Calculated properties

DFT (r2SCAN) run on tetragonal ordered GaAs0.2Sb0.8 [I-4m2] finished: mean electron effective mass = 0.02 m_e